Computed values

* Cd3Zn2S4Se [#160]: r2SCAN+D3(BJ)-ATM ΔHf -0.86 eV atom⁻¹
* BaSrBeAs2 [#36]: PBEsol ΔHf -0.88 eV atom⁻¹
* YRhAuAg [Pmmm]: rev-vdW-DF2 ΔHf -0.58 eV atom⁻¹
* Cd2AlPO2 [Cmc21]: r2SCAN+D3(BJ) ΔHf -1.30 eV atom⁻¹
* KAg2BiCl6 [#148]: MS2 (remark: doubtful: it includes the strain energy of another functional's geometry) ΔHf -1.01 eV atom⁻¹
* MgZn5S6 [#156]: PET-OMAD-S (machine-learned potential) ΔHf -0.92 eV atom⁻¹
* Ga3Al2P2Bi3 [#160]: OFR2 (remark: doubtful: it includes the strain energy of another functional's geometry) ΔHf -0.10 eV atom⁻¹
* Na2Au2Ba2TeSe3 [#1]: PBEsol ΔHf -1.12 eV atom⁻¹
* V3Ir5 [#38]: MS-PBEl ΔHf -0.54 eV atom⁻¹
* Rb2SnCd2Te4 [#12]: PET-OMat-S (machine-learned potential) ΔHf -0.65 eV atom⁻¹
* ZrPtZn2 [#63]: HSE06 (remark: doubtful: it includes the strain energy of another functional's geometry) ΔHf -0.72 eV atom⁻¹
* Cu2Sc2STe3 [C2]: optPBE-vdW ΔHf -0.88 eV atom⁻¹